Formula, Space group, Functional, Result
MnGe₄, Im3̄m, HSE06, calculated band gap E_g 0.00 eV
HfMnIrRh, F-43m, r²SCAN, wavenumber of the lowest-lying optical phonon at the Brillouin zone centre (negative if imaginary) 153.6 cm-1